rev-vdW-DF2 predicts that SiH3SiH2 adsorbed on Mo(321) precovered with 6.3 Br per nm² (1.11 nm² cell) (remark: this method missed its lab check on clean surfaces; the layer rearranges into a higher form than its reference, and a lower one may exist; an adsorbate has partly split; an adsorbed state may be short-lived) has a change in adsorbate binding energy from the clean surface (positive = weakened, negative = strengthened) of 1.72 eV.
r2SCAN+rVV10//rev-vdW-DF2 predicts that CH3CH2O(ads) on Ru(0001) at a preadsorbed hfac coverage of 1.3 nm⁻² (1.59 nm² cell, hfac: hexafluoroacetylacetonate) (remark: the same calculation in rev-vdW-DF2 missed its lab check on clean surfaces; the clean surface's cell may differ in width) has a change in adsorbate binding energy from the clean surface (positive = weakened, negative = strengthened) of -0.16 eV.